First-principles data

O₃Pr₂ [C2/m, monoclinic], temperature: 1600; PET-OMat corrected by r2SCAN; maximum minus minimum axial CTE (300–1600 K, MD with a DFT-corrected MLIP): 3.9 10⁻⁶/K